Relaxed structures from a DFT study of an adatom of N on free-standing monolayer MoSi2N4

They can include metastable forms and reference structures, such as a clean host or a free molecule. Learned potentials proposed many of the starting structures, and made any amorphous part.

A slab (Mo36N145Si72, charge -2, net moment 1 μB), relaxed in rev-vdW-DF2:
253
Lattice="17.4158 0 0 -8.7079 15.0825 0 0 0 23" pbc="T T F"
N 1.451 0.844 6.755
N 4.354 0.838 6.776
N 7.257 0.838 6.778
N 10.16 0.838 6.778
N 13.063 0.838 6.78
N 15.965 0.838 6.779
N 0 3.353 6.777
N 2.903 3.353 6.775
N 5.805 3.351 6.777
N 8.708 3.352 6.777
N 11.612 3.351 6.778
N 14.514 3.351 6.78
N -1.451 5.865 6.778
N 1.451 5.866 6.777
N 4.354 5.866 6.776
N 7.257 5.866 6.777
N 10.16 5.866 6.778
N 13.062 5.865 6.778
N -2.902 8.379 6.778
N 0 8.379 6.777
N 2.903 8.379 6.776
N 5.805 8.379 6.776
N 8.709 8.38 6.778
N 11.611 8.38 6.779
N -4.353 10.892 6.776
N -1.451 10.893 6.777
N 1.451 10.893 6.777
N 4.354 10.893 6.777
N 7.255 10.892 6.775
N 10.159 10.893 6.777
N -5.8 13.403 6.755
N -2.901 13.406 6.775
N 0.001 13.407 6.777
N 2.903 13.407 6.778
N 5.804 13.406 6.776
N 8.702 13.404 6.756
Si 0.003 1.674 7.298
Si 2.9 1.674 7.295
Si 5.802 1.674 7.295
Si 8.707 1.675 7.292
Si 11.613 1.675 7.293
Si 14.517 1.674 7.298
Si -1.449 4.188 7.295
Si 1.452 4.188 7.294
Si 4.352 4.188 7.292
Si 7.255 4.189 7.292
Si 10.16 4.19 7.292
Si 13.064 4.189 7.293
Si -2.902 6.704 7.293
Si 0.001 6.703 7.292
Si 2.902 6.703 7.291
Si 5.805 6.704 7.291
Si 8.708 6.705 7.292
Si 11.611 6.705 7.293
Si -4.354 9.22 7.295
Si -1.452 9.218 7.293
Si 1.451 9.217 7.291
Si 4.354 9.218 7.291
Si 7.257 9.22 7.293
Si 10.16 9.221 7.296
Si -5.805 11.734 7.296
Si -2.904 11.732 7.294
Si -0.001 11.731 7.292
Si 2.904 11.731 7.292
Si 5.807 11.732 7.294
Si 8.708 11.734 7.296
Si -7.257 14.245 7.259
Si -4.357 14.243 7.295
Si -1.453 14.243 7.294
Si 1.452 14.244 7.292
Si 4.357 14.244 7.295
Si 7.26 14.243 7.297
N 0.005 1.676 9.031
N 2.898 1.677 9.028
N 5.803 1.674 9.031
N 8.708 1.675 9.03
N 11.612 1.675 9.031
N 14.517 1.674 9.034
N -1.449 4.188 9.032
N 1.451 4.19 9.031
N 4.352 4.189 9.029
N 7.256 4.189 9.029
N 10.16 4.19 9.029
N 13.064 4.189 9.031
N -2.901 6.704 9.031
N 0.001 6.704 9.03
N 2.902 6.704 9.029
N 5.804 6.704 9.028
N 8.709 6.705 9.029
N 11.611 6.705 9.03
N -4.354 9.22 9.031
N -1.451 9.217 9.03
N 1.451 9.217 9.029
N 4.353 9.217 9.029
N 7.257 9.219 9.03
N 10.16 9.221 9.032
N -5.803 11.735 9.03
N -2.902 11.731 9.031
N 0 11.73 9.03
N 2.902 11.73 9.03
N 5.805 11.73 9.03
N 8.705 11.735 9.029
N -7.257 14.245 8.983
N -4.356 14.24 9.028
N -1.453 14.243 9.03
N 1.452 14.243 9.03
N 4.357 14.244 9.031
N 7.259 14.24 9.031
Mo -1.445 2.509 10.282
Mo 1.452 2.51 10.281
Mo 4.35 2.51 10.277
Mo 7.254 2.512 10.276
Mo 10.16 2.513 10.276
Mo 13.066 2.512 10.278
Mo -2.9 5.027 10.277
Mo 0.001 5.027 10.278
Mo 2.902 5.027 10.276
Mo 5.804 5.027 10.274
Mo 8.708 5.028 10.275
Mo 11.612 5.028 10.276
Mo -4.353 7.544 10.276
Mo -1.45 7.542 10.277
Mo 1.451 7.541 10.277
Mo 4.353 7.542 10.276
Mo 7.256 7.543 10.275
Mo 10.16 7.545 10.276
Mo -5.806 10.063 10.281
Mo -2.903 10.057 10.278
Mo 0 10.055 10.277
Mo 2.902 10.055 10.276
Mo 5.805 10.056 10.276
Mo 8.709 10.061 10.278
Mo -7.256 12.601 10.269
Mo -4.358 12.571 10.281
Mo -1.453 12.569 10.277
Mo 1.451 12.568 10.276
Mo 4.355 12.568 10.277
Mo 7.259 12.57 10.281
Mo -8.679 15.066 10.27
Mo -5.833 15.067 10.267
Mo -2.909 15.08 10.279
Mo -0.002 15.081 10.276
Mo 2.905 15.081 10.276
Mo 5.812 15.08 10.281
N -7.256 14.245 11.441
N 0.016 1.663 11.536
N 2.893 1.665 11.528
N 5.802 1.674 11.522
N 8.708 1.675 11.52
N 11.611 1.675 11.521
N 14.517 1.674 11.524
N -1.45 4.19 11.523
N 1.452 4.192 11.523
N 4.355 4.19 11.52
N 7.256 4.19 11.52
N 10.16 4.19 11.521
N 13.063 4.189 11.521
N -2.902 6.704 11.522
N 0.001 6.704 11.523
N 2.903 6.704 11.522
N 5.805 6.703 11.52
N 8.708 6.704 11.52
N 11.611 6.704 11.521
N -4.354 9.218 11.522
N -1.45 9.217 11.523
N 1.451 9.217 11.523
N 4.353 9.217 11.522
N 7.256 9.216 11.52
N 10.159 9.221 11.523
N -2.901 11.73 11.523
N 0 11.73 11.523
N 2.902 11.73 11.522
N 5.803 11.729 11.522
N 8.711 11.745 11.529
N -5.809 11.751 11.534
N -4.371 14.241 11.531
N -1.451 14.245 11.521
N 1.451 14.244 11.521
N 4.353 14.244 11.522
N 7.273 14.238 11.534
Si 0.038 1.633 13.289
Si 2.873 1.634 13.276
Si 5.79 1.666 13.266
Si 8.703 1.673 13.263
Si 11.616 1.673 13.263
Si 14.531 1.666 13.269
Si -1.441 4.179 13.266
Si 1.452 4.175 13.27
Si 4.346 4.179 13.263
Si 7.252 4.187 13.262
Si 10.16 4.19 13.262
Si 13.068 4.187 13.264
Si -2.901 6.705 13.265
Si 0.001 6.7 13.266
Si 2.902 6.699 13.265
Si 5.804 6.703 13.263
Si 8.708 6.709 13.262
Si 11.611 6.709 13.263
Si -4.36 9.233 13.266
Si -1.455 9.221 13.266
Si 1.451 9.217 13.265
Si 4.356 9.219 13.265
Si 7.26 9.228 13.263
Si 10.16 9.237 13.267
Si -2.918 11.74 13.27
Si -0.005 11.733 13.266
Si 2.905 11.732 13.266
Si 5.817 11.737 13.27
Si -5.827 11.792 13.288
Si 8.726 11.773 13.278
Si -4.415 14.236 13.282
Si -1.468 14.242 13.264
Si 1.45 14.243 13.264
Si 4.366 14.241 13.265
Si 7.306 14.236 13.286
N 4.35 0.836 13.774
N 7.254 0.838 13.768
N 10.159 0.838 13.769
N 13.065 0.838 13.769
N 15.971 0.834 13.773
N 0.001 3.345 13.765
N 2.905 3.345 13.761
N 5.805 3.349 13.767
N 14.515 3.349 13.769
N 8.708 3.351 13.769
N 11.611 3.351 13.769
N -1.452 5.864 13.77
N 1.452 5.863 13.771
N 4.355 5.863 13.769
N 7.257 5.865 13.768
N 10.16 5.866 13.769
N 13.062 5.865 13.77
N -2.906 8.381 13.77
N -0.001 8.379 13.772
N 2.903 8.379 13.771
N 5.807 8.379 13.769
N 8.709 8.381 13.768
N 11.609 8.382 13.769
N -4.363 10.899 13.764
N -1.455 10.895 13.771
N 1.45 10.894 13.771
N 4.355 10.893 13.771
N 7.261 10.893 13.761
N 10.159 10.898 13.774
N -2.912 13.413 13.763
N -0.003 13.409 13.77
N 2.903 13.408 13.77
N 5.808 13.409 13.763
N 1.462 0.849 13.86
N -5.807 13.413 13.865
N 8.692 13.391 13.855
Si -7.299 14.25 14.584
N -7.482 14.254 16.245
